Computed values

LDA on r2SCAN+rVV10 geometries predicts that a vacant O site at the 180° domain wall lying in the (110) plane of the polar o-phase (Pca2₁) of Hf0.5Zr0.5O2 (with the tetragonal pattern reversed and the polar layers in register, cations ordered in planes that alternate along c, charge +2, defect at (0.25, 0.75, 0.25) of the non-polar parent's cell, 3-fold O site, one defect per 74 Å² of wall, wall moving with oxygen crossing the cation plane) (remark: not checked against measurements; depends on the cell's width) has a barrier for the same area of wall without the defect of 0.257 eV.
r2SCAN+rVV10 predicts that La-doped 180° (100) domain wall (La on the Hf site) in the polar orthorhombic Pca2_1 phase of HfO2 (defect at (0, 0, 0) of the nonpolar prototype cell, charge state -1, one per 51 Å² of a wall that preserves the tetragonal pattern and polar-layer registry and moves with each O staying in its cation tetrahedron) (remark: not checked against measurements; depends on the cell's width) has a barrier for the same area of wall without the defect of 0.308 eV.
PBEsol on r2SCAN+rVV10 geometries gives the Ga vacancy complexed with substitutional O on the N site at the 180° (21-30) domain wall in wurtzite GaN (array of kinks spaced 2.5 cells apart on an IDB*, wall moves as the kinks move, defect of charge -2 with its members at (0.333, 0.667, 0) and (-0.333, 0.333, 0) of the non-polar parent cell, wall area 87 Å²/defect) (remark: not checked against measurements) a barrier for the same area of wall without the defect of 1.095 eV.
r2SCAN on r2SCAN+rVV10 geometries gives Zr_Ga at the 180° (21-30) domain wall in wurtzite GaN (IDB*-type boundary kinked every 2½ cells, advancing by displacement of its kinks, defect in the +1 charge state, 87 Å² of wall per defect) (remark: not checked against measurements) a barrier for the same area of wall without the defect of 1.135 eV.
r2SCAN on r2SCAN+rVV10 geometries predicts that a gallium vacancy point defect sitting on the 180° wall between polar domains, wall plane (21-30), in GaN with the wurtzite (B4) structure (IDB*-type boundary kinked every 2½ cells, advancing by displacement of its kinks, defect in the -3 charge state, 87 Å² of wall per defect) (remark: not checked against measurements) has a barrier for the same area of wall without the defect of 1.135 eV.
PBEsol on r2SCAN+rVV10 geometries predicts that a vacancy of O at the head-to-tail 90° domain wall on (101) in tetragonal PbTiO3 (DW area 89 Å² per defect, defect charge state +2, frac. coords. (0.5, 0.5, 0) in the nonpolar parent cell) (remark: not checked against measurements; a lower bound) has a barrier for the same area of wall without the defect of 0.047 eV.
r2SCAN on r2SCAN+rVV10 geometries gives gadolinium substituted for hafnium at the head-to-tail 90° domain wall on the (011) plane of HfO2 (space group Pca2_1) ((a,c,b) twin with b and c interchanged, q = -1, defect site (0.5, 0.5, 0) in the nonpolar reference cell, 1 defect per 74 Å² of DW, DW migration with each O staying inside its cation tetrahedron) (remark: not checked against measurements) a barrier for the same area of wall without the defect of 0.064 eV.
HSE06 on r2SCAN+rVV10 geometries predicts that the Mg-for-Li substitution at a (11-20)-plane 180° domain wall in the R3c phase of LiNbO3 (wall of Y type, charge +1, defect at (0.25, 0.25, 0.25) in the non-polar parent phase's rhombohedral cell, coverage of one defect per 82 Å² of wall) (remark: not checked against measurements) has a barrier for the same area of wall without the defect of 0.219 eV.
LDA on r2SCAN+rVV10 geometries predicts that Nb_Ga at the 180° (21-30) domain wall in wurtzite GaN (IDB*-type boundary kinked every 2½ cells, advancing by displacement of its kinks, defect in the +2 charge state, 87 Å² of wall per defect) (remark: not checked against measurements) has a barrier for the same area of wall without the defect of 1.146 eV.
PBEsol on r2SCAN+rVV10 geometries predicts that Ge in place of Ga at the 180° domain wall on (10-10) in wurtzite GaN (the zigzag inversion boundary IDB*, charge +1, one defect per 99 Å² of wall, wall moving held flat) (remark: not checked against measurements) has a barrier for the same area of wall without the defect of 3.305 eV.
LDA on r2SCAN+rVV10 geometries predicts that Gd-doped 180° (100) domain wall (Gd on the Zr site) in the polar orthorhombic Pca2_1 phase of ZrO2 (with the tetragonal pattern reversed and the polar layers in register, charge -1, defect at (0, 0, 0) of the non-polar parent's cell, one defect per 51 Å² of wall, wall moving with oxygen crossing the cation plane) (remark: not checked against measurements) has a barrier for the same area of wall without the defect of 0.103 eV.
PBEsol on r2SCAN+rVV10 geometries gives Ga_Zn at the 180° (11-20) domain wall in wurtzite ZnO (armchair inversion domain wall, charge state q = +1, areal defect density 1/(116 Å²), flat-wall motion) (remark: not checked against measurements) a barrier for the same area of wall without the defect of 0.956 eV.
HSE06 on r2SCAN+rVV10 geometries predicts that N replacing O at the 180° (100) DW in tetragonal-phase BaTiO3 (a and b constrained to SrTiO3 substrate values, total defect charge q = -1, defect at x, y, z = (0.5, 0.5, 0) in the non-polar parent phase cell, one per 65 Å² of wall area, no bowing or kinks during wall motion) (remark: not checked against measurements; may not be converged with the cell's length) has a barrier for the same area of wall without the defect of 0.413 eV.
r2SCAN+rVV10 predicts that Sr substituting for Hf paired with an O vacancy at the 180° domain wall on (010) in polar orthorhombic (Pca2₁) HfO2 (same tetragonal distortion in both domains, no polar-layer offset, q = 0, complex at nonpolar parent coordinates (0, 0, 0) and (0.25, -0.25, 0.25), 3-coordinate O site, 53 Å² of DW per complex, DW motion without O leaving its cation tetrahedron) (remark: not checked against measurements) has a barrier for the same area of wall without the defect of 0.264 eV.
HSE06 on r2SCAN+rVV10 geometries predicts that the Al vacancy complexed with substitutional O on the N site at the 180° (10-10) domain wall in wurtzite AlN (IDB* zigzag boundary, defect charge q = -2, at (0.333, 0.667, 0) and (0.333, 0.667, -0.5) in units of the non-polar parent's lattice vectors, sheet density of one defect per 93 Å², wall translated with a flat profile) (remark: not checked against measurements) has a barrier for the same area of wall without the defect of 3.071 eV.
HSE06 on r2SCAN+rVV10 geometries predicts that N replacing O at the 180° (100) DW in tetragonal-phase PbTiO3 (a and b constrained to SrTiO3 substrate values, total defect charge q = -1, defect at x, y, z = (0, 0.5, 0.5) in the non-polar parent phase cell, one per 65 Å² of wall area, no bowing or kinks during wall motion) (remark: not checked against measurements; may not be converged with the cell's length) has a barrier for the same area of wall without the defect of 0.402 eV.